DFT results

orthorhombic Pt3Cs2Te4 (Fmmm, orthorhombic); PET-MAD-S 1.6 (machine-learned potential); Voigt–Reuss–Hill shear modulus 7.95 GPa; VRH-averaged elastic modulus E 20.78 GPa; Poisson's ratio (Hill) 0.308; isotropic aggregate V_P 1.984 km/s; transverse sound velocity v_t of the polycrystalline aggregate 1.046 km/s; Debye temperature from elastic constants 106.8 K
HfRu2Ga (P4/mmm); HSE06; atomic volume 15.0 Å³ per atom